A free-standing 4.95 nm thick (111) film of Al3Sc (space group Pm-3m) (21 atomic layers, 300 K, current along [10-1], by projection on atomic spheres) was studied in r²SCAN, where its share of the ballistic conductance carried by surface states (over 75% of their weight within 5 Å of the surface) equals 6 %. Within r²SCAN, a free-standing (10-10) slab, 3.09 nm thick, of osmium (space group P6_3/mmc) (26 atomic layers, both faces Os-terminated and cut 0.79 Å above the next layer, 300 K, current along [1-210], by projection on atomic spheres) (remark: magnetic here, unlike the bulk, perhaps spuriously; functionals differ widely on its moments) is found to have a share of the ballistic conductance carried by surface states (over 75% of their weight within 5 Å of the surface) of 13 %.